Computed values

1. URe2 (space group P63/mmc), +3% uniaxial strain along [0001]: r2SCAN (remark: doubtful) strain-induced change in total energy 8.054 meV per atom